Task: estimate the r2SCAN with semicore states result for an In atom (bonded to 6 O at 2.15 to 2.53 Å) in amorphous InGaZnO4 of low density (5.24 g/cm³) (defect-free, quenched sample 8) (remark: such values missed their lab check, which had only other elements; a learned potential made the glass).
Answer: ¹¹⁵In quadrupole coupling C_Q (eQV_zz/h) 240 MHz

Q: What does HSE06 on r2SCAN geometries give for an O atom (bonded to 3 In and 1 Zn; 3.82 Å from the defect) at interstitial H (charge -1; as a hydroxyl; nearest metals Ga at 2.4 Å, Zn at 2.6 Å, Zn at 2.6 Å, In at 2.8 Å and Ga at 2.9 Å) in a-InGaZnO (In:Ga:Zn = 2:2:1) (remark: such values missed their lab check; a learned potential made the glass; it may ionize in a larger cell; metals trap two of the electrons, and in HSE06 such forms are almost never as stable as charge +1)?
A: The NQCC C_Q for ¹⁷O is 2.67 MHz.

Q: What does PBE0-D3(BJ)//ωB97X-D3(BJ) give for the gas-phase dissociative electron attachment e⁻ + ScCl2(NHMe) → ScCl2 + NHMe⁻ (remark: not checked against measurements)?
A: The thermochemical threshold at 0 K is 3.82 eV.

Q: What does HSE06 ΔSCF on r2SCAN geometries give for a vacancy–H defect pair (V_P–H_i) in cubic indium phosphide (space group F-43m) (charge 0, atom: P with 4 In at 2.57 to 2.60 Å, 4.0 Å from the defect) (remark: such values missed their lab check, which had only other elements; one k-point can split like atoms by about 0.3 eV)?
A: The P 2p core-level shift relative to the perfect crystal is 0.13 eV.

Task: estimate the HISS result for vanadium at the In position in bixbyite indium oxide (space group Ia-3) (In site with 6 O ligands, mean bond length 2.19 Å, net spin moment 1 μB when the charge is +1 and 2 μB when it is 0) (remark: such values missed their lab check).
Answer: vertical absorption energy for exciting an electron from the defect at charge 0 to the conduction band 2.37 eV

Task: estimate the binary-encounter-Bethe (BEB) theory on Hartree-Fock orbitals with an ωB97M-V threshold result for gaseous ZrEtCl2 (name: dichloro(ethyl)zirconium) (remark: not checked against measurements; Hartree-Fock's electronic state may differ from DFT's).
Answer: k_iz (Maxwellian, T_e = 2 eV) 7.2e-16 m³/s, k_iz (Maxwellian, T_e = 3 eV) 4.4e-15 m³/s, k_iz (Maxwellian, T_e = 5 eV) 2.5e-14 m³/s and k_iz (Maxwellian, T_e = 10 eV) 1.2e-13 m³/s

Q: What does r2SCAN+rVV10 give for the reaction C2F3O2* + H2 → CF3COOH + H* at a full inhibitor layer of CF3COOH (bound by CF3COOH + OH* → C2O2F3* + H2O; 3.6 per nm²) on a-Al2O3 slab with 7.2 surface OH per nm² (slab cell with a surface area of 1.11 nm²) (remark: this method missed its lab check on layers' densities and losses; one patch of a glass that a learned potential made; the slab has a lower form)?
A: The surface reaction barrier starting from the adsorbed state is 1.95 eV, the ΔE‡ relative to the separated reactants is 1.80 eV, the ΔE, separated reactants → adsorbed products is 1.23 eV, the ΔE_rxn (separated reactants → separated products) is 2.17 eV and the E_des of the gaseous product is 0.93 eV.

Task: estimate the transition-state theory on rev-vdW-DF2//r2SCAN+rVV10 result for the reaction O-H* + HfCpCl3 → O-Hf(C5H5)Cl2* + HCl (HfCpCl3 = trichloro(cyclopentadienyl)hafnium) on a-Ta2O5 slab with 4.7 surface OH per nm² (1.27 nm² supercell, gas pressure 10 Pa) (remark: this method missed its lab check on sticking probabilities; includes a surface proton's move; one patch of a glass that a learned potential made; other bonds change too; the slab has a lower form; with estimated vibrations).
Answer: lg(r_net / s⁻¹) per site, competing pathways excluded, T = 150 °C 3.2, lg(r_net / s⁻¹) per site, competing pathways excluded, T = 250 °C 4.0, lg(r_net / s⁻¹) per site, competing pathways excluded, T = 350 °C 4.0 and lg(r_net / s⁻¹) per site, competing pathways excluded, T = 450 °C 3.8

Task: estimate the r2SCAN-D4//ωB97X-D3(BJ) result for the gas-phase dissociative ionization e⁻ + GeCl(OEt) → Ge(OEt) + Cl⁺ + 2 e⁻ (remark: not checked against measurements).
Answer: thermochemical threshold at 0 K 17.36 eV

Q: What does HSE06 on r2SCAN geometries give for SnO2 (P42/mnm) with Ta on 6.25% of the Sn sites (1.7×10²¹ cm⁻³) (periodic array of neutral dopants, at the undoped r2SCAN lattice, no spin-orbit coupling) (remark: not checked against measurements)?
A: The VBM shift upon doping, with host-core alignment is -0.056 eV, the unfolded weight at the valence band edge E_v is 99 %, the proportion of the VBM wavefunction residing on Ta is 0.0 %, the ΔE_CBM (doped minus undoped, host cores aligned) is -0.027 eV, the spectral weight retained by the conduction band edge is 96 % and the Ta character at the bottom of the conduction band is 1.6 %.

Q: What does r2SCAN+rVV10 give for the etch step (*O)3SiF + HF(g) → (*O)2SiF2 + *OH (HF breaking the Si-O back bond) on α-cristobalite SiO2(101) with 4.9 F per nm² (1.63 nm² cell) (remark: charges from the smooth valence density)?
A: The q_Bader(reacting Si) at the TS is 3.27 e, the q_Bader(reacting O) at the TS is -1.55 e, the q_Bader(reacting F) at the TS is -0.79 e and the q_Bader(reacting H) at the TS is 0.70 e.

Task: estimate the LDA result for BaTiO3 (perovskite, 8 f.u. cell, 4 Ca in place of Ba) (stress-free Pmm2 phase, one quasi-random configuration, a ≤ b ≤ c in the pseudocubic frame) (remark: not checked against measurements; the perovskite cell's tilts and polarity may come from its cation order).
Answer: average cation–anion–cation bond angle between linked octahedra 164.5 deg

Q: What does r2SCAN+rVV10 give for individual Co atom on a free-standing 1H-MoTe2 monolayer in which O occupies one Te site of the upper Te plane (adsorption site on approach from below)?
A: The q_Bader(Co) is 0.27 e, the Hirshfeld spin population of Co, N↑ − N↓ is 1.69 μ_B, the M_tot is 1 μ_B, the minimum Co–Te distance is 2.42 angstrom and the minimum Co–Mo distance is 2.73 angstrom.

Q: What does PBEsol give for O diffusion along the Σ9 (114)[1-10] symmetric tilt grain boundary in bcc Mo (remark: the same calculation in r2SCAN missed its lab check)?
A: The solute segregation energy from the preferred site in bulk molybdenum (negative for binding) is -2.43 eV.

Q: What does transition-state theory on r2SCAN+rVV10 give for the reaction BCl3 → BCl2* + Cl* on bare Si(100), with buckled dimers (p(2×2)) (1.18 nm² cell, gas at 10 Pa) (remark: this method missed its lab check on sticking probabilities; no saddle was found)?
A: The log10(forward TOF / s⁻¹) at 250 °C, without the back reaction is 4.3.

Task: estimate the rev-vdW-DF2 result for atomic oxygen incorporated interstitially just below the Al-terminated (110) facet of Al3Ta (O coverage 4.3 atoms/nm² (3 per cell), most weakly bound atom at its most stable site 2.15–5 Å below the surface, the rest staying adsorbed) (remark: this method missed its lab check on pure metals).
Answer: ΔE relative to on-surface O 2.58 eV